Crystal; Symmetry; System; Theory; Remark; Result
gaseous Et2S2; -; name: diethyl disulfide; binary-encounter-Bethe (BEB) theory on Hartree-Fock orbitals with an ωB97M-V threshold; not checked against measurements; "electron collisional ionisation rate coefficient in a Maxwellian plasma with kT_e = 2 eV 6.3e-16 m³/s; electron collisional ionisation rate coefficient in a Maxwellian plasma with kT_e = 3 eV 4.5e-15 m³/s; electron collisional ionisation rate coefficient in a Maxwellian plasma with kT_e = 5 eV 2.7e-14 m³/s; electron collisional ionisation rate coefficient in a Maxwellian plasma with kT_e = 10 eV 1.3e-13 m³/s"
shorted thin-film capacitor of wurtzite-structured AlN(0001) with Co-terminated CoAl(001) as top and bottom electrodes; -; film thickness 8 cation planes, CsCl-structured CoAl strained in-plane to match the film, atomically sharp interfaces, single-domain state; LDA on r²SCAN+rVV10 geometries; the same calculation in HSE06 missed its lab check; "EC − EF at the interface that the polarisation points away from 2.75 eV; electron barrier height for polarization directed toward the interface 2.22 eV; p-type Schottky barrier with polarisation pointing away from the interface 1.56 eV; hole SBH at the interface on the head side of the polarization vector 2.08 eV"
amorphous In-Ga-Zn-O (In:Ga:Zn = 2:1:1); -; O atom (bonded to 1 In and 2 Ga at 1.83 to 2.12 Å), no defects, quench #2; HSE06 on r²SCAN geometries; "such values missed their lab check; a learned potential made the glass"; ¹⁷O QCC (C_Q) 4.01 MHz
gaseous Sb(SH)3; -; name: tris(sulfanyl)antimony; ωB97X-D3(BJ); -; "Hirshfeld charge q(Sb) 0.32 e; least positive Hirshfeld charge on one sulfanyl ligand -0.12 e; most positive Hirshfeld charge on one sulfanyl ligand -0.10 e"
C-for-O substitution in the TaN(001)/a-Al2O3/TaN(001) stack (excess O: 4.8 nm⁻²); -; mixed Al/Ta site (2 Al, 1 Ta), 2.1 Å from the electrode's outermost plane at interface 1, 8.0×10¹³ cm⁻²; hybrid DFT (HSE06); "one site in one model; not checked against measurements"; defect formation energy with EF fixed at the electrode's Fermi level and graphite and O2 molecules as reservoirs 6.74 eV
β-Si3N4(0001) slab with coverages of 6.0 nm⁻² for Si-H and 6.0 nm⁻² for NH; -; HfCl4 adsorbed, surface cell area 1.50 nm²; optB88-vdW//r²SCAN+rVV10; not checked against measurements; molecular E_ads, negative for exothermic adsorption -0.73 eV
amorphous HfO2 with 6.7 OH/nm²; -; "dichlorobis(cyclopentadienyl)hafnium adsorbed on a full inhibitor layer of acetylacetone (enol) (bound by Hacac + OH* → C5H7O2* + H2O; 3.3 per nm²), less one molecule per cell,, surface cell area 1.19 nm²"; ωB97M-V//r²SCAN+rVV10; "not checked against measurements; one patch of a glass that a learned potential made"; molecular E_ads, negative for exothermic adsorption -0.78 eV
the aqueous cleavage of the Al-O bond of [Al(OH)3-OSi(OH)3]⁻ (a cluster model of a silicate of Al) by H3PO4; -; 3 further explicit waters, etchant at 1 mol/L, an alternative to the lowest path found, a path on which the metal first binds the new group; LC-ωPBE-D3(BJ)/SMD//B3LYP-D4; "this method missed its lab check; the metal has fewer neighbors than in many solids, so may react far more easily than its film; the metal may hold too few waters; ωB97M-V's barriers on metals are below measured ones; forms with a further bridge, which can be much lower, were left out"; Gibbs free energy barrier at 25 °C (largest rise from the reactants or any preceding minimum) 44.6 kJ mol⁻¹
C; Fd-3m; Bi on C's site at the intrinsic stacking fault on (111), charge +1; r²SCAN (VASP); not checked against measurements; ΔE_seg (site adjacent to the fault plane, nearest position, negative = segregation favored) -0.923 eV
NH2NH adsorbed on O-precovered Ru(0001) with 11.8 O atoms per nm²; -; supercell area of 1.02 nm²; optB88-vdW//rev-vdW-DF2; the same calculation in rev-vdW-DF2 missed its lab check on clean surfaces; "formation energy referenced to gas-phase NH3 and H2 0.70 eV; weakening of adsorption relative to the clean surface (positive if weaker) 0.62 eV"
Hf in place of one Ir atom 0.7 Å below the stepped Ir(211) surface; -; -; RPBE on rescaled rev-vdW-DF2 geometries; the same calculation in rev-vdW-DF2 missed its lab check on pure metals; "substitutional energy of Hf at the Ir site (μ_Hf and μ_Ir from the pure solids) -2.85 eV; energy of the impurity at this site relative to the same kind of site 4.6 Å deep (negative means more stable here) -0.71 eV"
TiN (100), bare; -; "reaction [C5H7O2]* + Ru(C6H6)(chd) → [C5H7O2]Ru(C6H6)* + chd (Ru(C6H6)(chd) = (benzene)(1,3-cyclohexadiene)ruthenium) at a full inhibitor layer of acetylacetone (enol) (bound by Hacac → C5H7O2* + ½ H2; 3.4 per nm²), 1.78 nm² surface unit cell, gas-phase pressure of 10 Pa"; transition-state theory on optB88-vdW//r²SCAN+rVV10; "not checked against measurements; from a constrained structure, not a true saddle; its electronic state is in doubt; the final products' energy is unknown; with estimated vibrations"; "log10 of net reaction events per site per second at 150 °C, disregarding competing reactions -56.8; log10 of net reaction events per site per second at 250 °C, disregarding competing reactions -46.2; log10 of net reaction events per site per second at 350 °C, disregarding competing reactions -38.9"
polar orthorhombic (Pca21) ZrO2 with Gd on 6.25% of the cation sites and compensating vacancies on 1.56% of the O sites; -; (001) film at +2% biaxial strain, one quasi-random Zr30Gd2O63 cell, uniform polarization reversal with oxygen crossing the cation planes, through Pbcm; DFT (LDA); not checked against measurements; "ferroelectric switching barrier 140.8 meV per formula unit; energy offset of the reversed-polarization state from the starting state, without dopant migration 12.9 meV per formula unit; spontaneous polarisation along c, taken as half the switched charge 67.9 μC/cm²"
oxidation of the Si-H bond in the SiGe cluster model Si(GeH3)F2-H by aqueous peracetic acid; -; stepwise oxidation mechanism, 3 additional explicit waters, etchant concentration 1 mol/L; ωB97M-V/SMD//B3LYP-D4; this method missed its lab check; "electronic energy of the pre-reaction complex with respect to the separated reactants -31.9 kJ mol⁻¹; electronic energy of TS1 (Si–O bond formation and H transfer) relative to the separated reactants -19.8 kJ mol⁻¹; relative electronic energy of the adduct intermediate (separated reactants set to zero) -27.0 kJ mol⁻¹; electronic energy of the second transition state relative to the separated reactants (H-O forms, Si-H breaks, O-O breaks and H transfer) 20.0 kJ/mol; ΔE_elec of the product complex vs. separated reactants -504.4 kJ mol⁻¹"
the gas-phase reaction Hf(MeCp)2(CH3)2 + cyclo[CH2SiH2CH2SiH2] → Hf(CH2SiH2CH2SiH2CH3)(MeCp)2(CH3); -; "second reactant: a molecular model of a carbosilane ring of two Si; surface modeled: a low-k organosilicate"; transition-state theory with Eckart tunneling on ωB97M-V//ωB97X-D3(BJ); "not checked against measurements; another of the model's groups binds in the highest saddle, which may lie too low"; "log10 of the reaction efficiency k/k_coll at 100 °C in the high-pressure limit -29.9; log10 of the reaction efficiency k/k_coll at 200 °C in the high-pressure limit -25.3; log10 of the reaction efficiency k/k_coll at 300 °C in the high-pressure limit -22.3; log10 of the reaction efficiency k/k_coll at 400 °C in the high-pressure limit -20.2"
gas-phase dissociative electron attachment e⁻ + AlCl(OSiMe3) → Al(OSiMe3) + Cl⁻; -; -; CCSD(T)//ωB97X-D3(BJ); not checked against measurements; Eth (thermochemical, 0 K) -0.58 eV
gas-phase conversion of WOCl4 to WO(SiH3)Cl3 via silylation by SiH4 with release of HCl; -; -; ωB97X-D3(BJ); -; "d(W–Si) of the new bond in the first product 2.57 Å; Mayer's bond order for the new tungsten-silicon bond in the first-listed product 0.90; W Hirshfeld charge (first product) 0.58 e; newly formed H–Cl bond distance in product 2 1.28 Å; BO_Mayer(H–Cl) of the new bond in product 2 0.99"
NH3(ads) → NH2(ads) + H(ads) on Rh(111) at a N precoverage of 6.0 nm⁻²; -; supercell area of 1.01 nm²; harmonic transition-state theory on r²SCAN+rVV10//rev-vdW-DF2; "the same calculation in rev-vdW-DF2 missed its lab check on clean surfaces' barriers; the layer has a lower arrangement that the search missed; the slab's lower magnetic state isn't used"; "base-10 logarithm of the forward reaction rate constant in s⁻¹ at 200 °C -4.2; base-10 logarithm of the forward reaction rate constant in s⁻¹ at 300 °C -1.1; base-10 logarithm of the forward reaction rate constant in s⁻¹ at 400 °C 1.0; log10 of the unblocked reaction probability per gas-surface encounter at 300 °C (no blocking by the layer) -4.4"
gas-phase ion-pair formation e⁻ + Mo(MeCp)(CO)2(NO) → Mo(MeCp)(CO)(NO)⁻ + CO⁺ + e⁻; -; -; PBE0-D3(BJ)//ωB97X-D3(BJ); not checked against measurements; Eth (thermochemical, 0 K) 14.82 eV
dissociation of adsorbed CH3CH2CH2CH2 into adsorbed CH3CH2CH2CH and H on W(110); -; -; rev-vdW-DF2; -; "length of the breaking C-H bond in the transition state 1.65 Å; magnitude of the imaginary frequency at the transition state in the rigid-slab approximation 894 1/cm; net Bader charge on the adsorbate in the activated complex -0.79 e; ZPE correction to the forward barrier -0.15 eV"
BN(C(CH3)(NCH3))(CH3)_ad → Me-amd_ad + B_ad at the nickel (111) surface; -; Me-amd: N,N'-dimethylacetamidinate; harmonic transition-state theory on r²SCAN+rVV10//rev-vdW-DF2; the same calculation in rev-vdW-DF2 missed its lab check on barriers; "base-10 logarithm of the forward reaction rate constant in s⁻¹ at 200 °C -4.4; base-10 logarithm of the forward reaction rate constant in s⁻¹ at 300 °C -1.4; base-10 logarithm of the forward reaction rate constant in s⁻¹ at 400 °C 0.7; log10(k_rev/s⁻¹) at 300 °C, per site at unit coverages 7.6"
amorphous HfO2 on amorphous SiO2; -; "Si atom (bonded to 4 O at 1.57 to 1.65 Å; 3.3 Å from the defect's centre; 0.8 Å into the amorphous SiO2 from the interface) at interstitial H (charge -1; 0.5 Å into the amorphous SiO2 from the interface) in a stack"; PBEsol ΔSCF on HSE06 geometries; "atoms' shifts narrowly missed their lab check; one small model of the interface; includes a wider rearrangement of the stack; the frozen core made Si's shifts 12% too large in test molecules"; "Si 2p BE shift vs. the same atom without the defect 0.25 eV; initial-state part of the defect-induced Si 2p BE shift (same atom, with vs. without the defect) 0.22 eV; final-state term of ΔEB(Si 2p) relative to the same atom in the defect-free model 0.03 eV"
Pd2Si; P-62m, No. 189; unsupported 0.55-nm-thick nanosheet with (0001) faces, made, 3 atomic layers thick, both Pd/Si surface layers 1.75 Å above the subsurface Pd/Si layer as cut; RPBE on rescaled r²SCAN geometries; not checked against measurements; "energy per atom relative to the bulk crystal at 0 K (excess atoms referenced to diamond-structure Si) 0.381 eV atom⁻¹; excess energy normalized by nominal surface area (T = 0 K, extra atoms referred to diamond-phase Si) 1.15 J m⁻²"
tmeda adsorbed on Co/Si-terminated CoSi(100) precovered with 15.4 Si per nm²; -; 1.56 nm² cell, tmeda: tetramethylethylenediamine; r²SCAN+rVV10//rev-vdW-DF2; "the same calculation in rev-vdW-DF2 missed its lab check on clean surfaces; the surface itself rearranges; an adsorbed state may be short-lived; the layer is metastable; the slab's lower magnetic state isn't used"; adsorption energy ΔE_ads (exothermic negative) -1.35 eV